Simulation summary

[DFT-PBEsol] ZnAg5Nb2S8 [C222], distant dopant pair: energy of the pair relative to the two isolated defects = 0.009 eV
[r2SCAN+SOC] Ti5AlPb2 (100) [I4/mcm], film 10.6 angstroms in thickness: work function = 4.3 eV
[DFT (LDA)] sodium hexafluorostannate(IV) (Na2SnF6) [P-31m], point defect Hg_Na, 1/6 substitution (remark: doubtful: it includes the strain energy of another functional's geometry): substitution energy E_sub = 5.1 eV
[DFT (r2SCAN)] A15 Zr3Au: ΔHf = -0.4 eV atom⁻¹
[hybrid DFT (HSE06)] LaPdGaAl2, (100) surface slab, approximately 9 Å in thickness, {100}-oriented with respect to the parent tetragonal axes: density of electronic states g(E) within roughly 0.2 eV on either side of the Fermi level = 0.529 states/eV per atom
[HSE12s] TiV2Mn [Immm]: density of electronic states g(E) within roughly 0.2 eV on either side of the Fermi level = 0.688 states/eV per atom, average Fermi velocity = 3.777 10⁵ m/s
[DFT (r2SCAN)] Mn2Ge [P-62m]: transverse acoustic velocity vT in polycrystalline form = 2.998 km s⁻¹, Debye temperature ΘD from the average sound velocity = 411.3 K
[DFT (r2SCAN)] nickel(II) stannate (NiSnO3) [R-3], (0001) slab, film 9.2 angstroms in thickness: surface energy per unit area = 1.9 J/m2
[DFT (r2SCAN)] Nb4Co5NiAl2 [Amm2]: density of electronic states g(E) within roughly 0.4 eV on either side of the Fermi level = 1.156 states/eV per atom, isotropic shear modulus μ (Hill approximation) = 90.01 GPa, aggregate Young's modulus Y (VRH) = 237.4 GPa, VRH Poisson's ratio = 0.319, vL (polycrystal) = 6.406 km s⁻¹, transverse acoustic velocity vT in polycrystalline form = 3.302 km s⁻¹
[DFT-PBEsol] HfTi4MoN6 [C2/m]: calculated bandgap = 0.0 eV
[vdW-DF3-opt2] AuSnBi (110) [F-43m], film 12.1 angstroms in thickness: work function = 4.4 eV
[DFT (LDA)] BiSbSe2Te [R3m]: ΔHf = -0.3 eV atom⁻¹
[hybrid DFT (HSE06)] CsLiCdO2 [C2/m], point defect H_i^0, 30 atoms per supercell (remark: doubtful): net spin magnetisation per cell = 0.000 Bohr magnetons, largest atomic spin magnetic moment = 0.000 Bohr magnetons
[mBEEF] AgHS [Ama2], point defect P_S, 1/8 substitution: calculated widest band gap in the vicinity of the Fermi level = 1.201 eV, calculated highest occupied to lowest unoccupied eigenvalue gap = 0.000 eV
[hybrid DFT (HSE06)] BaPtAs2O8 [C2/m], point defect Bi_As, 1/6 substitution (remark: doubtful: two programs disagree under PBEsol): substitution energy E_sub = 3.6 eV
[rev-vdW-DF2] copper indium ditelluride (CuInTe2) [R3m], point defect Cu_In^0, 28 atoms per supercell: density of electronic states g(E) within roughly 0.4 eV on either side of the Fermi level = 0.270 states/eV per atom
[hybrid DFT (HSE06)] Mg3Y3CuZnAl [P-6], point defect V_Y^0, 27-atom cell, chemical potentials of the pure elements (remark: doubtful: it includes the strain energy of another functional's geometry): formation energy = 2.7 eV
[SevenNet-0 (machine-learned potential)] InGaAl2B2Sb6 [P1]: atomic volume = 26 Å3/atom
[DFT (r2SCAN)] Cd2HgSeTe2 (010) [Cmc21], film 7.8 angstroms in thickness: surface energy per unit area = 0.2 J/m2
[DFT (r2SCAN)] Fe2Si3 [P-3m1], neutral Si vacancy (6-fold site), 30-atom cell: average outward breathing displacement of the defect's nearest neighbours = -0.094 Å, max. displacement of host atoms = 0.095 Å
[PET-OMAD-S+D3(BJ) (machine-learned potential)] Al3BNP3 [Cm]: atomic volume = 15 Å3/atom
[DFT-PBEsol] Ge2Te2S [Cmc21]: density of electronic states g(E) within roughly 0.2 eV on either side of the Fermi level = 0.402 states/eV per atom
[hybrid DFT (HSE06)] Fe2AlB2 MAB phase, point defect Mn_Fe, 1/10 substitution: density of electronic states g(E) within roughly 0.4 eV on either side of the Fermi level = 0.118 states/eV per atom, spin polarisation of the electronic states near the Fermi level = 1.90 %, net spin magnetisation per cell = 18 Bohr magnetons, largest atomic spin magnetic moment = 3.192 Bohr magnetons
[DFT (r2SCAN)] zirconium(I) fluoride (ZrF) [P42/mmc]: cell length a = 3.762 Å, unit-cell edge length c = 4.585 Å, calculated density = 5.643 g/cm^3, mean nearest-neighbour distance = 2.203 Å, average distance from F to its 4 nearest neighbors = 2.203 Å
[DFT (r2SCAN)] In7As5Sb2 [I-4m2], point defect Pb_In (site 4 of 4), 1/14 substitution: cell length a = 4.439 Å, unit-cell edge length c = 43.84 Å, average nearest-neighbor distance at the 4-coordinate dopant site = 2.808 Å, change in average atomic volume = 1.649 %
[PET-MAD-S 1.6 (machine-learned potential)] Ca2IrCuN [P4/mmm], neutral Ir vacancy, 30-atom cell, from the pure elements: formation energy = 2.1 eV
[DFT-PBEsol] Ba2LaRh (101) [P4/nmm], film 4.0 angstroms in thickness: work function = 2.5 eV
[PET-MAD-S 1.6 (machine-learned potential)] Ra2CaBi2 [Cc], point defect Rb_Ra (5-fold site), 1/12 substitution: substitution energy E_sub = 0.8 eV
[HSEsol] GeSc2Te4 [I-4m2], (100) surface, 8.7 Å film: calculated direct band gap = 1.134 eV
[mBEEF] TaW2SnS8 [Cm], 2D form, layer count 1: work function = 6.2 eV
[DFT-PBEsol] BaSrSnO4 [Cmcm], point defect Ag_Sr, 1/6 substitution: calculated widest band gap in the vicinity of the Fermi level = 2.268 eV, calculated highest occupied to lowest unoccupied eigenvalue gap = 0.083 eV
[DFT (LDA)] BaPtSnGe2 [I4mm], point defect Ag_Pt, 1/5 substitution: density of electronic states g(E) within roughly 0.4 eV on either side of the Fermi level = 0.364 states/eV per atom